Simulation summary

Q: What does HSE06 give for α-HgS?
A: The calculated least direct gap is 2.55 eV.
When HgS (P3121) is measured, the band gap is 2.0 eV (red form).

Q: What does HSE06 give for Al2 Ca3 Ga1 Ge3 K1 O14 in P1?
A: The calculated least direct gap is 5.36 eV.

Q: What does r2SCAN+U give for Cd1 O9 V4 in P4/n?
A: The calculated least direct gap is 2.07 eV.

Q: What does HSE06 give for CuGaGeTe4 in I-4?
A: The calculated least direct gap is 1.46 eV, the density is 5.63 g/cm³ and the energy above competing phases is 7 meV/atom.

Q: What does r2SCAN+rVV10 give for Al1 Ga1 Se3 in Cc?
A: The calculated least direct gap is 1.94 eV.

Q: What does HSE06 give for Al3 Br4 Ga1 I4 In4 Te8 in P3m1?
A: The calculated least direct gap is 1.69 eV and the calculated band gap with spin-orbit coupling is 1.34 eV.

Q: What does HSE06 give for B2 Ba1 C8 in C2/c?
A: The calculated least direct gap is 0.54 eV, the density is 2.89 g/cm³ and the energy above competing phases is 9 meV/atom.

Q: What does r2SCANh give for Al1 As4 Cd1 Ga1 Si1 in I$\bar{4}$?
A: The calculated least direct gap is 1.25 eV, the calculated band gap with spin-orbit coupling is 1.15 eV, the density is 4.79 g/cm³ and the energy above competing phases is 40 meV/atom.